Calculated properties

| Crystal | Space group | Method | Remark | Result | observed |
|---|---|---|---|---|---|
| Ca3Zn4 | #71 | MACE-MPA-0 (machine-learned potential) | - | polycrystalline shear modulus in the Voigt-Reuss-Hill approximation 17.59 GPa; modulus of elasticity (Hill average) 44.79 GPa; νH 0.273; polycrystalline longitudinal sound velocity 3.915 km s⁻¹; vt (polycrystal) 2.188 km s⁻¹; ΘD (elastic) 249.2 K | - |
| CsCaHCl2 | #123 | PBEsol | - | polycrystalline shear modulus in the Voigt-Reuss-Hill approximation 16.37 GPa; modulus of elasticity (Hill average) 40.90 GPa; C11 63.89 GPa; C12 10.21 GPa; C13 13.51 GPa; C33 44.86 GPa | - |
| spinel Mg2GeO4 | - | MACE-MPA-0 (machine-learned potential) | - | polycrystalline shear modulus in the Voigt-Reuss-Hill approximation 94.25 GPa; modulus of elasticity (Hill average) 235.1 GPa; C11 258.2 GPa; C12 103.3 GPa; C44 107.5 GPa; νH 0.247 | shear modulus = 110 GPa (spinel, single crystal, 298 K), C11 = 300 GPa (spinel, single crystal, 298 K), C12 = 118 GPa (spinel, single crystal, 298 K), C44 = 126 GPa (spinel, single crystal, 298 K) |
| Ca2NiO4 | #227 | PBEsol | - | polycrystalline shear modulus in the Voigt-Reuss-Hill approximation 49.79 GPa; modulus of elasticity (Hill average) 131.1 GPa; C11 208.1 GPa; C12 74.89 GPa; C44 40.93 GPa; max. atomic spin moment ms 1.954 Bohr magnetons | - |
| Ru2Ni3Pt5Pd2 | #44 | PET-OMat-S (machine-learned potential) | - | polycrystalline shear modulus in the Voigt-Reuss-Hill approximation 88.96 GPa; modulus of elasticity (Hill average) 234.9 GPa; highest Γ-point phonon frequency of the simulation cell 218.5 cm-1; energy relative to the composition-weighted average of RuPt4Pd and RuNi4Pd in their P4/mmm forms -23.18 meV per atom; νH 0.320; polycrystalline longitudinal sound velocity 4.681 km s⁻¹ | - |
| Cd4Zn6SeS3Te6 | #8 | PET-MAD-S 1.6+D3(BJ) (machine-learned potential) | - | polycrystalline shear modulus in the Voigt-Reuss-Hill approximation 19.95 GPa; modulus of elasticity (Hill average) 52.96 GPa; highest Γ-point phonon frequency of the simulation cell 312.9 cm-1; energy relative to the composition-weighted average of Cd2Zn3S2Te3 and Cd2Zn3Se2Te3 in their R3m forms -5.464 meV per atom; νH 0.327; polycrystalline longitudinal sound velocity 3.765 km s⁻¹ | - |
| Ru10SiGe | C2/m | PET-MAD-S 1.6 (machine-learned potential) | - | polycrystalline shear modulus in the Voigt-Reuss-Hill approximation 104.2 GPa; modulus of elasticity (Hill average) 274.2 GPa; highest Γ-point phonon frequency of the simulation cell 267.4 cm-1; energy relative to the composition-weighted average of Ru5Ge and Ru5Si in their Cmmm forms 1.703 meV per atom; νH 0.316; polycrystalline longitudinal sound velocity 5.851 km s⁻¹ | - |
| MoAl2Cu3 | #5 | EAM (force field) | doubtful: it relaxed to a cell whose proportions differ from the given one's by over 8% | polycrystalline shear modulus in the Voigt-Reuss-Hill approximation 25.22 GPa; modulus of elasticity (Hill average) 68.99 GPa; highest Γ-point phonon frequency of the simulation cell 282.0 cm-1; energy relative to the composition-weighted average of MoAl5 and MoCu5 in their R32 forms -132.1 meV per atom; νH 0.368; polycrystalline longitudinal sound velocity 4.324 km s⁻¹ | - |
| Co2Cu5 | #139 | MACE-MPA-0 (machine-learned potential) | - | polycrystalline shear modulus in the Voigt-Reuss-Hill approximation 58.59 GPa; modulus of elasticity (Hill average) 154.4 GPa; C11 236.3 GPa; C12 59.05 GPa; C13 119.5 GPa; C33 202.7 GPa | - |
| Ca4SeTe3 | #65 | MACE-MPA-0 (machine-learned potential) | - | polycrystalline shear modulus in the Voigt-Reuss-Hill approximation 26.46 GPa; modulus of elasticity (Hill average) 64.36 GPa; νH 0.216 | - |
| MgSbSe2I | #12 | PET-OMat-S (machine-learned potential) | - | polycrystalline shear modulus in the Voigt-Reuss-Hill approximation 14.50 GPa; modulus of elasticity (Hill average) 35.98 GPa; νH 0.241; polycrystalline longitudinal sound velocity 2.925 km s⁻¹; vt (polycrystal) 1.709 km s⁻¹; ΘD (elastic) 184.0 K | - |
| K4ICl3 | #221 | PET-OMAD-S (machine-learned potential) | - | polycrystalline shear modulus in the Voigt-Reuss-Hill approximation 8.46 GPa; modulus of elasticity (Hill average) 21.63 GPa; highest Γ-point phonon frequency of the simulation cell 176.2 cm-1; energy relative to the composition-weighted average of KCl and KI in their Fm-3m forms 41.49 meV per atom; νH 0.279; polycrystalline longitudinal sound velocity 3.417 km s⁻¹ | - |
| BaSrCa4O6 | #12 | rigid-ion Morse (force field) | - | polycrystalline shear modulus in the Voigt-Reuss-Hill approximation 52.24 GPa; modulus of elasticity (Hill average) 132.8 GPa; highest Γ-point phonon frequency of the simulation cell 540.9 cm-1; energy relative to the composition-weighted average of SrCa2O3 and BaCa2O3 in their P-3m1 forms 6.007 meV per atom; νH 0.272; polycrystalline longitudinal sound velocity 6.153 km s⁻¹ | - |
| Zr2TaTiO8 | C222 | SevenNet-l3i5 (machine-learned potential) | - | polycrystalline shear modulus in the Voigt-Reuss-Hill approximation 35.95 GPa; modulus of elasticity (Hill average) 100.0 GPa; highest Γ-point phonon frequency of the simulation cell 756.0 cm-1; νH 0.391; polycrystalline longitudinal sound velocity 6.101 km s⁻¹; vt (polycrystal) 2.581 km s⁻¹ | - |
| VB3 | #166 | PET-MAD-S 1.6 (machine-learned potential) | - | polycrystalline shear modulus in the Voigt-Reuss-Hill approximation 194.1 GPa; modulus of elasticity (Hill average) 460.9 GPa; C11 526.5 GPa; C12 98.59 GPa; C13 84.90 GPa; C33 627.3 GPa | - |
| MgCuP | #216 | PET-OMat-S (machine-learned potential) | - | polycrystalline shear modulus in the Voigt-Reuss-Hill approximation 41.08 GPa; modulus of elasticity (Hill average) 104.9 GPa; C11 132.6 GPa; C12 51.44 GPa; C44 41.41 GPa; νH 0.277 | - |
| Ti4Ag7Au | #107 | PET-OMat-S (machine-learned potential) | - | polycrystalline shear modulus in the Voigt-Reuss-Hill approximation 29.24 GPa; modulus of elasticity (Hill average) 79.63 GPa; highest Γ-point phonon frequency of the simulation cell 291.4 cm-1; νH 0.362; polycrystalline longitudinal sound velocity 3.872 km s⁻¹; vt (polycrystal) 1.803 km s⁻¹ | - |
| Zn4SiGe3O12 | #146 | rigid-ion Morse (force field) | - | polycrystalline shear modulus in the Voigt-Reuss-Hill approximation 114.5 GPa; modulus of elasticity (Hill average) 295.9 GPa; highest Γ-point phonon frequency of the simulation cell 902.2 cm-1; energy relative to the composition-weighted average of ZnGeO3 and ZnSiO3 in their R3c forms 4.479 meV per atom; νH 0.292; polycrystalline longitudinal sound velocity 7.890 km s⁻¹ | - |
| La4AsTe3 | #166 | PET-MAD-S 1.6 (machine-learned potential) | - | polycrystalline shear modulus in the Voigt-Reuss-Hill approximation 29.50 GPa; modulus of elasticity (Hill average) 75.59 GPa; C11 95.90 GPa; C12 31.96 GPa; C13 44.96 GPa; C33 82.21 GPa | - |
| V4Ru4Ni5 | #87 | PET-OMat-S (machine-learned potential) | - | polycrystalline shear modulus in the Voigt-Reuss-Hill approximation 85.07 GPa; modulus of elasticity (Hill average) 225.6 GPa; C11 292.1 GPa; C12 180.2 GPa; C13 179.4 GPa; C33 283.2 GPa | - |
| Rb2PdSSe | Imm2 | PBEsol | - | polycrystalline shear modulus in the Voigt-Reuss-Hill approximation 15.52 GPa; modulus of elasticity (Hill average) 40.16 GPa; νH 0.293; polycrystalline longitudinal sound velocity 3.341 km s⁻¹; vt (polycrystal) 1.806 km s⁻¹ | - |
| Sr2ZnO2I2 | I4/mmm | MACE-MPA-0+D3(BJ) (machine-learned potential) | - | polycrystalline shear modulus in the Voigt-Reuss-Hill approximation 26.94 GPa; modulus of elasticity (Hill average) 64.43 GPa; C11 95.92 GPa; C12 50.64 GPa; C13 14.16 GPa; C33 32.43 GPa | - |
| Mg3CrN4 | #31 | PBEsol | - | polycrystalline shear modulus in the Voigt-Reuss-Hill approximation 53.47 GPa; modulus of elasticity (Hill average) 141.1 GPa; νH 0.319 | - |
| Sn2SbTeSe3 | #5 | SevenNet-0 (machine-learned potential) | - | polycrystalline shear modulus in the Voigt-Reuss-Hill approximation 7.86 GPa; modulus of elasticity (Hill average) 21.31 GPa; highest Γ-point phonon frequency of the simulation cell 159.7 cm-1; energy relative to the composition-weighted average of Sn2SbSe4 and Sn2SbTe4 in their Fdd2 forms -6.100 meV per atom; νH 0.356; polycrystalline longitudinal sound velocity 2.525 km s⁻¹ | - |
| CaNb2Ir2 | I4/mmm | PET-OMAD-S (machine-learned potential) | - | polycrystalline shear modulus in the Voigt-Reuss-Hill approximation 52.82 GPa; modulus of elasticity (Hill average) 142.0 GPa; νH 0.344; polycrystalline longitudinal sound velocity 4.711 km s⁻¹; vt (polycrystal) 2.295 km s⁻¹; ΘD (elastic) 281.8 K | - |
| In4BiSb3O8 | #166 | SevenNet-0 (machine-learned potential) | - | polycrystalline shear modulus in the Voigt-Reuss-Hill approximation 26.76 GPa; modulus of elasticity (Hill average) 73.95 GPa; C11 143.3 GPa; C12 80.71 GPa; C13 65.69 GPa; C33 243.9 GPa | - |
| CsCd2BO3Cl2 | R32 | PBEsol | - | polycrystalline shear modulus in the Voigt-Reuss-Hill approximation 8.15 GPa; modulus of elasticity (Hill average) 22.00 GPa; C11 57.76 GPa; C12 25.47 GPa; C13 16.51 GPa; C33 21.00 GPa | - |
| Sc4GaC2Bi | #187 | PET-OMat-S (machine-learned potential) | - | polycrystalline shear modulus in the Voigt-Reuss-Hill approximation 57.79 GPa; modulus of elasticity (Hill average) 141.8 GPa; C11 184.4 GPa; C12 61.23 GPa; C13 29.79 GPa; C33 172.3 GPa | - |
| TiNbCo2Pt2Al2 | #21 | MACE-MPA-0 (machine-learned potential) | - | polycrystalline shear modulus in the Voigt-Reuss-Hill approximation 67.91 GPa; modulus of elasticity (Hill average) 182.6 GPa; highest Γ-point phonon frequency of the simulation cell 335.4 cm-1; energy relative to the composition-weighted average of TiCoPtAl and NbCoPtAl in their I-4m2 forms 4.379 meV per atom; νH 0.344; polycrystalline longitudinal sound velocity 5.270 km s⁻¹ | - |
| SnGe3STe3 | #6 | r²SCAN | - | polycrystalline shear modulus in the Voigt-Reuss-Hill approximation 19.99 GPa; modulus of elasticity (Hill average) 49.56 GPa; νH 0.240; polycrystalline longitudinal sound velocity 3.234 km s⁻¹; vt (polycrystal) 1.892 km s⁻¹; ΘD (elastic) 205.8 K | - |
| HfTi2MoN4 | #164 | PET-OMAD-S (machine-learned potential) | - | polycrystalline shear modulus in the Voigt-Reuss-Hill approximation 160.6 GPa; modulus of elasticity (Hill average) 403.1 GPa; C11 444.0 GPa; C12 116.3 GPa; C13 209.0 GPa; C33 563.1 GPa | - |
| Rb2TlP | #38 | MACE-MPA-0+D3(BJ) (machine-learned potential) | - | polycrystalline shear modulus in the Voigt-Reuss-Hill approximation 8.02 GPa; modulus of elasticity (Hill average) 21.40 GPa; νH 0.334; polycrystalline longitudinal sound velocity 2.627 km s⁻¹; vt (polycrystal) 1.310 km s⁻¹; ΘD (elastic) 132.4 K | - |